{"compound": "Ni6SiGe2", "space_group": "P-6", "method": "DFT-PBEsol", "mass per unit volume [g/cm³]": 8.620, "average nearest-neighbour interatomic distance [Å]": 2.342, "lattice parameter a [Å]": 6.488, "c [Å]": 2.777, "mean first-shell distance at the Ni site [Å]": 2.481}
{"compound": "YHfNO2", "space_group": "Pmma", "method": "DFT-r2SCAN", "mass per unit volume [g/cm³]": 7.723, "average nearest-neighbour interatomic distance [Å]": 2.086, "lattice parameter a [Å]": 5.903, "lattice constant b [Å]": 3.858, "c [Å]": 5.918, "mean first-shell distance at the Y site [Å]": 2.223}
{"compound": "Cd5S4Se", "space_group": "R3m", "method": "DFT-PBE", "mass per unit volume [g/cm³]": 4.752, "average nearest-neighbour interatomic distance [Å]": 2.581, "lattice parameter a [Å]": 4.236, "c [Å]": 51.89, "avg. NN distance at the Cd site (4 neighbors) [Å]": 2.595}
{"compound": "PdNi2", "space_group": "Immm", "system": "ferromagnetic (110) planes stacked antiferromagnetically", "method": "DFT-PBE", "mass per unit volume [g/cm³]": 9.953, "average nearest-neighbour interatomic distance [Å]": 2.549}